SrMgHfPt2 in I-4m2, no. 119, (100)-oriented surface, 4.3 Å thin film by HSE (remark: doubtful: it includes the strain energy of another functional's geometry) -> specific surface energy 1.1 J m⁻²
Co2PdNi6 in C2/m, no. 12, neutral Pd-on-Ni antisite (Pd_Ni) (next to 3 Co and 9 Ni), 36-atom host supercell, chemical potentials taken from the elemental phases by r²SCAN+rVV10 (remark: doubtful: it includes the strain energy of another functional's geometry) -> defect formation energy 0.2 eV
Ta4In in I4/m, (001) surface, 3.5 Å film by r²SCAN -> nearest-neighbor distance averaged over all atoms 2.703 Å, height difference between the highest and lowest nuclei in the film 1.622 Å, minimum atomic pair distance r_min 2.645 Å
tetragonal zircon BiVO4 in I41/amd, (100) surface, 3.7 Å film by HSE -> specific surface energy 0.3 J m⁻²
TmCo2B2C in I4/mmm, no. 139, (100)-oriented surface, 6.9 Å thin film by PBEsol+DMFT -> largest local d moment surviving at long times in the paramagnet 0.356 Bohr magnetons, highest instantaneous on-site magnetic moment of the d electrons 1.465 Bohr magnetons, ratio of the quasiparticle effective mass to the band mass 1.496
TiVMo2N4 in P3m1, no. 156, (11-20)-oriented surface, 4.2 Å thin film by HSEsol+SOC -> calculated band gap Eg 0.0 eV
AuAl in P4/nmm, no. 129, (100)-oriented surface, 10.6 Å thin film by r²SCAN -> specific surface energy 1.1 J m⁻²
MgYNiCu in F-43m, no. 216, (110)-oriented surface, 6.9 Å thin film by GGA-PBEsol -> work function 3.4 eV
SrCaNi3 in P3m1, no. 156 by PET-OMat-S (machine-learned potential) -> atomic volume 23 Å³/atom
YScN2 in C2/m, no. 12, neutral Y vacancy (V_Y) (site 1 of 2), 32-atom host supercell, chemical potentials taken from the elemental phases by HSE (remark: doubtful: it includes the strain energy of another functional's geometry) -> defect formation energy 10.7 eV
IrIn2O6 in Pnnm, neutral F interstitial, 36-atom cell, from the pure elements by r²SCAN -> defect formation energy -0.6 eV
Ir3Co4Pt in P4mm, no. 99, (110)-oriented surface, 5.6 Å thin film by r²SCAN -> net spin moment 1.4 μ_B/atom
LiLuTe2 in P-3m1, no. 164, (11-20)-oriented surface, 6.3 Å thin film by HSEsol -> calculated minimum direct band gap 2.111 eV
Sc2GaAl3N6 in P3m1, no. 156, neutral Sc vacancy (V_Sc) (site 1 of 2), 48-atom supercell by r²SCAN-L (remark: doubtful: the moment doesn't fit the electron count, so bands are partly filled on this k-mesh) -> calculated largest energy gap near the Fermi level 1.349 eV, calculated energy gap between occupied and unoccupied states 0.000 eV
ordered HfS1.5Te0.5, neutral S vacancy (V_S) (site 1 of 3) in a sheet, 36-atom supercell by GGA-PBEsol (remark: doubtful) -> work function 4.7 eV
Ta4W5 in P-3m1, no. 164 by HSE -> calculated band gap Eg 0.0 eV
SrPbGeSe4 in Ama2 by r²SCAN -> average nearest-neighbor distance around Pb (CN = 8) 3.316 Å
CaMgS2 in Cmcm, no. 63, (001)-oriented surface, 13.7 Å thin film by rev-vdW-DF2 -> VBM depth below vacuum 5.4 eV
Mo3VSe8 in P-6m2, no. 187, Cr on the Mo site (Cr_Mo) (site 2 of 2), substitution level 1/9 by SevenNet-0 (machine-learned potential) (remark: doubtful: it includes the strain energy of another functional's geometry) -> substitution energy 1.1 eV
RhPt in P4/nmm, no. 129, neutral Rh-on-Pt antisite (Rh_Pt), rhodium-rich, 32 atoms/cell by r²SCAN -> defect formation energy 0.0 eV
In6NP3As2 in Cm, no. 8, neutral In vacancy (V_In) (site 1 of 6), 36-atom host supercell, chemical potentials taken from the elemental phases by PET-OMat-S (machine-learned potential) -> defect formation energy 2.2 eV
Sc5RhAu4 in P4/mmm, (110) surface, 4.7 Å film by r²SCAN+SOC -> DOS within ~0.2 eV of EF 0.804 states/eV per atom
Hf3TaS2Se6 in P2/m, no. 10, atomically thin sheet, number of layers: 1 by BEEF-vdW (remark: doubtful) -> DOS within ~0.2 eV of EF 0.386 states/eV per atom
HfVO4, thin (001)-oriented layer, film thickness ca. 10 Å, Miller indices {110} referred to the underlying tetragonal lattice by HSE -> largest single-site spin moment (m_max) 0.893 Bohr magnetons